DFT results

Sc$_{2}$MgIn (Cmcm) by r2SCAN meta-GGA -> Sc 3d partial density of states at the Fermi level per eV per Sc atom 0.95, In 5s partial density of states at the Fermi level per eV per In atom 0.005, In 5p partial density of states at the Fermi level per eV per In atom 0.16
La$_{3}$Cu$_{2}$Ga$_{7}$ (R$\bar{3}$m) by r2SCAN meta-GGA -> La 5d partial density of states at the Fermi level per eV per La atom 0.74, La 4f partial density of states at the Fermi level per eV per La atom 0.077, Cu 3d partial density of states at the Fermi level per eV per Cu atom 0.071, Ga 4s partial density of states at the Fermi level per eV per Ga atom 0.032, Ga 4p partial density of states at the Fermi level per eV per Ga atom 0.25
Y$_{6}$Ir$_{2}$Ge (Immm) by r2SCAN meta-GGA -> Y 4d partial density of states at the Fermi level per eV per Y atom 0.55, Ir 5d partial density of states at the Fermi level per eV per Ir atom 0.16, Ge 4s partial density of states at the Fermi level per eV per Ge atom 0.030, Ge 4p partial density of states at the Fermi level per eV per Ge atom 0.10
InSnSb$_{2}$ (R$\bar{3}$m) by r2SCAN+rVV10 -> In 5s partial density of states at the Fermi level per eV per In atom 0.098, In 5p partial density of states at the Fermi level per eV per In atom 0.21, Sn 5s partial density of states at the Fermi level per eV per Sn atom 0.10, Sn 5p partial density of states at the Fermi level per eV per Sn atom 0.21, Sb 5s partial density of states at the Fermi level per eV per Sb atom 0.031, Sb 5p partial density of states at the Fermi level per eV per Sb atom 0.71
Sn$_{2}$SbSe$_{3}$ (Immm) by r2SCAN+rVV10 -> Sn 5s partial density of states at the Fermi level per eV per Sn atom 0.021, Sn 5p partial density of states at the Fermi level per eV per Sn atom 0.30, Sb 5s partial density of states at the Fermi level per eV per Sb atom 0.015, Sb 5p partial density of states at the Fermi level per eV per Sb atom 0.76, Se 4p partial density of states at the Fermi level per eV per Se atom 0.094
Ba$_{6}$Ga$_{2}$O (P2$_{1}$/c) by r2SCAN meta-GGA -> Ba 5d partial density of states at the Fermi level per eV per Ba atom 0.47, Ga 4s partial density of states at the Fermi level per eV per Ga atom 0.019, Ga 4p partial density of states at the Fermi level per eV per Ga atom 1.66, O 2p partial density of states at the Fermi level per eV per O atom 0.029
La$_{12}$In$_{3}$Sn (P4/mmm) by r2SCAN meta-GGA -> La 5d partial density of states at the Fermi level per eV per La atom 1.20, La 4f partial density of states at the Fermi level per eV per La atom 0.12, In 5s partial density of states at the Fermi level per eV per In atom 0.009, In 5p partial density of states at the Fermi level per eV per In atom 0.55, Sn 5s partial density of states at the Fermi level per eV per Sn atom 0.008, Sn 5p partial density of states at the Fermi level per eV per Sn atom 0.18
U$_{2}$AsON (P3m1) by r2SCAN meta-GGA -> U 6d partial density of states at the Fermi level per eV per U atom 0.052, U 5f partial density of states at the Fermi level per eV per U atom 0.77, As 4s partial density of states at the Fermi level per eV per As atom 0.003, As 4p partial density of states at the Fermi level per eV per As atom 0.042, O 2p partial density of states at the Fermi level per eV per O atom 0.015, N 2p partial density of states at the Fermi level per eV per N atom 0.013